Formula  Symmetry  Case  Functional  Remark  Result  experimental value
hcp lutecium  -  +1.5% uniaxial strain along [11-20], other dimensions held  r2SCAN+rVV10  -  calculated band-gap energy 0.00 eV  unstrained Lu (P63/mmc): band gap 0 eV (a metal, no gap)
monoclinic PtNiMg4S8  C2/m, monoclinic  -  HSE06  -  calculated band-gap energy 0.00 eV  -
tetragonal Ir4TaCa2Si3  P-4m2, tetragonal  -  PBEsol  without LO-TO splitting  maximum zone-center phonon frequency (no LO-TO splitting) 429 cm⁻¹  -
cubic WNb6Si  Pm-3, cubic  on the lattice of V6WSi  HSE06  -  ν (Hill average) 0.358; longitudinal wave velocity of the polycrystalline aggregate 7.502 km s⁻¹; vt (polycrystal) 3.533 km s⁻¹; Debye temperature ΘD from the average sound velocity 499.5 K  -
tetragonal SnAgBaNaS4  I-4, tetragonal  -  PBEsol  -  volume per atom 24.9 A^3/atom  -
rhombohedral Au3La3AsP2H3  R3, rhombohedral  -  r²SCAN  -  calculated band-gap energy 0.55 eV  -
trigonal CoRuAcO6  P312, trigonal  -1% biaxial strain in the (10-10) plane  PET-OMat-S (machine-learned potential)  -  volume per atom 13.2 A^3/atom  -
monoclinic TiCs2F2I4  C2/m, monoclinic  on the lattice of Cs2TiF2Br4  r²SCAN  -  median energy of optical excitations 4.504 eV  -